Calculated properties

We ran PBE+D3(BJ) on a sheet of MoReS2Se2 in Cm (1 layer) (remark: doubtful) and found that its work function is 4.09 eV. When a free-standing 2D crystal of BN in P6̄m2 (2 layers) is calculated with DFT (LDA) (remark: doubtful), the ionization energy is 6.27 eV. We ran PET-OMAD-S (machine-learned potential) on the (010) facet of Nb₂CN in Pmmn (6.6 Å film) and found that its surface energy is 1.34 J/m². When the neutral point defect Ge_{Si} in Ge₃Si₃N₈ in R3̄m (28-atom cell) is calculated with HSE06@PBE, the theoretical widest gap near the Fermi level is 3.744 eV and the theoretical gap between filled and empty levels is 3.744 eV. We ran optB88-vdW on a sheet of HfZrSn2S8 in Pm (2 layers) and found that its hole mass (harmonic mean over directions) is 0.483 m_e. We ran SevenNet-l3i5 (machine-learned potential) on the (110) facet of Pt₂Pd₃ in Immm (9.1 Å film) and found that its surface energy is 1.14 J/m². We ran DFT-PBEsol on the (001) surface of rock-salt SnSb in Fm-3m (9.1 Å film) and found that its work function is 4.28 eV. When YAgMg in P6̄2m is calculated with DFT-PBEsol, the theoretical band gap is 0.00 eV. We ran MACE-MPA-0 (machine-learned potential) on TaVP₂ in Imm2 and found that its lowest optical phonon at the zone centre (negative if imaginary) is 160.2 cm⁻¹. When a free-standing 2D crystal of ScSb₃Se₂Te₄ is calculated with DFT-PBE (remark: doubtful), the electron affinity is 4.03 eV. When the neutral point defect v_{Hf} (site 1 of 2) in Hf₃ZrO₈ in I4̄2m (24-atom cell) is calculated with DFT-PBE, the theoretical widest gap near the Fermi level is 3.727 eV and the theoretical gap between filled and empty levels is 0.000 eV. When the (112̄0) facet of Al₂PAs in R3m (7.9 Å film) is calculated with RPBE, the theoretical band gap is 1.27 eV.